Crystal, Space group, Theory, Volume [Å³/atom]
rhombohedral TaBSe, R3̄m, optB86b-vdW, 15
tetragonal Pt₇CdSi₂, I4/mmm, r²SCAN, 16
Ca6SnO8, Fm-3m, r²SCAN, 14
monoclinic Pb₃Dy₁₄S₂₄, C2, HSE06, 22
orthorhombic BiMg₂O₂(AsO₄), Cmcm, HSE06, 13
YFe2Si2, I4/mmm, r2SCAN+rVV10, 15
orthorhombic Ti₃Fe, Immm, r²SCAN, 15
orthorhombic CaLaAlO₄, Cmcm, r²SCAN, 12
rhombohedral Rb₂Ta₄O₁₁, R3̄c, r2SCANh, 13
Suzuki-type Na₆MgBr₈, -, HSE06, 28
trigonal Ba₅V₅O₁₄, P3̄m1, r²SCAN, 14
hexagonal ThScSn, P6₃/mmc, r²SCAN, 26